Simulation summary

RPBE run on W at the Rh/TaN coincidence phase boundary, (111) plane of Rh against the N-terminated (0001) plane of WC-type TaN, area per solute 1.00 nm², supercell with 16:13 surface cells, rotation angle 13.9°, in-plane strains in TaN of 1.5% and 1.5% (remark: the same calculation in r2SCAN missed its lab check; an idealized interface, with no sites tried inside the TaN; the fracture surfaces are metastable) finished: Rice-Wang change in the work of separation per solute atom (negative if embrittling) (solute on the TaN fracture surface) = 1.27 eV
r2SCAN molecular dynamics run on AlSb [F-43m], recoiling Al atom, bonded to 4 Sb, 144-atom cell at 0 K, kicked about 3° off [-1-1-1], 68° from pointing at a bonded neighbour, on a line that passes 2.3 Å from the Sb atom 4.6 Å ahead (remark: not checked against measurements; may depend on the cell's size, as an interstitial ended nearer an image of its vacancy) finished: threshold displacement energy (for any lasting damage) = 23.7 eV, threshold displacement energy (for a Frenkel pair, not necessarily of the struck atom) = 23.7 eV
optB88-vdW//rev-vdW-DF2 run on Si₃H₈* → SiH₃SiHSiH₃* + H* on a RuSi(110) slab (CsCl type, Ru/Si-terminated) with a preadsorbed O coverage of 12.3 nm⁻², in-plane cell area 0.97 nm² (remark: the same calculation in rev-vdW-DF2 missed its lab check on clean surfaces' barriers; the surface itself rearranges; an adsorbed state may be short-lived; the layer rearranges into a lower form than its reference; the layer has a lower arrangement that the search missed; the barrier may be too high, as the path starts above the reactants' lowest state; counts from the reactant's rearranged layer; the top may be too high, as its layer is in a higher form than the reactant's; the search may have missed a lower arrangement of the layer; may include a further rebuilding of the surface; a lower path, on which other bonds change too, may exist) finished: reverse activation barrier from the separately adsorbed products = 1.00 eV
r2SCAN on r2SCAN+rVV10 geometries run on fluorinated monoclinic HfO2(001), with 7.6 bridging F per nm², F atom (bonded to Mo; F-Mo 1.80 Å; one of 2 alike) of intact adsorbed MoF6, coverage 0.95 per nm² (remark: one of several forms of this termination; the surface is metastable, as it has a lower form; partly dissociated, with a bond stretched by over 18%; at best metastable, as a reacted form is lower; less sure, as electrons probably drifted into a level that the hole pulls down) finished: Bader charge of F (with the core hole, counting its charge) = 0.07 e, adsorbate's gain of Bader electrons with the core hole (which overstates the charge transfer) = 0.34
TASK on r2SCAN geometries run on α-Ga2O3 (R-3c) with Mo on 3.12% of the Ga sites (1.3×10²¹ cm⁻³), periodic array of neutral dopants, at the undoped r2SCAN lattice, no spin-orbit coupling (remark: not checked against measurements) finished: computed mean energy of the majority-spin impurity band in the gap (above the valence band edge) = 2.99 eV, computed bottom of the majority-spin impurity band in the gap (above the valence band edge) = 2.95 eV, computed top of the majority-spin impurity band in the gap (above the valence band edge) = 3.06 eV, filling of the majority-spin impurity band in the gap = 100 %, share on Mo of the majority-spin impurity band in the gap = 79 %, share on Mo's neighbors of the majority-spin impurity band in the gap = 13 %
r2SCAN meta-GGA run on Y at an Ti site in a-Ti₄₂Si₈N₅₀, averaged over sites (remark: a learned potential made the glass) finished: Bader charge of Y = 1.86 e, Bader volume of Y = 12.8 Å³, magnetic moment of Y = 0 μB, distance from Y to its nearest atom = 2.22 Å
HSE06 hybrid DFT run on C replacing O, plus added H, near the interface of an amorphous SiO₂ layer on amorphous InGaZnO₄, 6.4 Å into the a-InGaZnO₄ from interface 2 (remark: one site in one model; one charge is only metastable; the glass itself may hold the carrier; includes a wider rearrangement of the stack; an unsure charge correction; its depth differs with its charge; this method missed its lab check) finished: transition level above valence band of amorphous InGaZnO4 (+6/+5) = -0.58 eV, transition level above valence band of amorphous InGaZnO4 (+5/+3) = 2.99 eV
RPBE on r2SCAN+rVV10 geometries run on wurtzite Al₀.₈₆B₀.₁₄N(0001) film sandwiched between V-terminated VN(111) electrodes under short-circuit conditions, single-domain film of 8 cation layers, zigzag-chain ordering of the minority cation, NaCl-type VN coherently strained to the film (remark: the same calculation in r2SCAN+rVV10 missed its lab check; an interface reacted; sensitive to spin; includes any change in the interface's bonding) finished: change in the electron barrier on polarization switching (pointing away from the electrode minus toward it) = -0.23 eV